r2SCAN+SOC predicts that a neutral Bi vacancy in SrInBi2 (P4/mmm, no. 123) (calculated in a cell of 32 atoms) has a DOS within ~0.4 eV of EF of 0.432 states/eV per atom.
GGA-PBEsol predicts that a neutral native N interstitial in Sc2SnN (P63/mmc, no. 194) (calculated in a cell of 32 atoms) has a DOS within ~0.4 eV of EF of 0.352 states/eV per atom.